{"formula": "F-43m CuBr(110) on P-4m2 InGaP2(100) [zincblende (110)], fit 3", "xc": "r²SCAN+rVV10 with HSE06 band edges", "remark": "this method missed its lab check", "valence-band offset (CuBr minus InGaP₂) [eV]": 0.18, "conduction-band offset (CuBr minus InGaP₂) [eV]": 0.59}